Zn₆ScZrY₄ (C2/m)
functional: SevenNet-l3i5 (machine-learned potential)
formation energy: -0.34 eV atom⁻¹

Nb4V2C3 (P31m)
functional: mBEEF
formation energy: -0.48 eV atom⁻¹